Q: What does r2SCAN+D4 give for Mg₂La₈Ag₄ZnCu in #10 (remark: doubtful: it includes the strain energy of another functional's geometry)?
A: The energy of mixing from MgLa4Ag2Zn and MgLa4Ag2Cu in the R-3m structure is -2.121 meV/atom.